DFT results

[r²SCAN] zinc sulfide (ZnS) in F-43m, 90° Shockley partial dislocation, Burgers vector 1/6⟨112⟩, line along ⟨110⟩, glide plane (111), lowest core structure found, dipole array with cores 18 Å apart (remark: not checked against measurements): shortest Zn–S bond in the Zn dislocation core = 2.23 Å, max. Zn-S bond length, Zn core = 2.51 Å